First-principles data

compound & space group & method & result \\
\hline
CuInF₅ & C2/c & r²SCAN & nearest neighbours (Cu–F) 1.88 Å; nearest neighbours (In–F) 2.05 Å \\
Bi2AsSe & R-3m & r2SCAN+rVV10 & nearest neighbours (Bi–As) 2.96 Å; nearest neighbours (Bi–Se) 3.07 Å \\
CdIn₂Te₄ & I4̄2m & r2SCAN+rVV10 & nearest neighbours (In–Te) 2.81 Å; nearest neighbours (Cd–Te) 2.83 Å \\
RbNpO₂(CO₃) & Pmn2₁ & r2SCAN+U & nearest neighbours (C–O) 1.28 Å; nearest neighbours (Np–O) 1.83 Å; nearest neighbours (Rb–O) 2.82 Å \\
Zn₄AsPI₂ & I4̄ & r2SCAN+rVV10 & nearest neighbours (Zn–P) 2.28 Å; nearest neighbours (Zn–As) 2.36 Å; nearest neighbours (Zn–I) 2.86 Å \\
Eu₂IrH₅ & I4mm & r²SCAN & nearest neighbours (Ir–H) 1.68 Å; nearest neighbours (Eu–H) 2.61 Å \\
HfIr & Cmcm & r²SCAN & nearest neighbours (Hf–Ir) 2.69 Å \\
SrSc₂Ir₉ & R3̄m & r²SCAN & nearest neighbours (Ir–Ir) 2.60 Å; nearest neighbours (Sc–Ir) 2.98 Å; nearest neighbours (Sr–Ir) 3.04 Å \\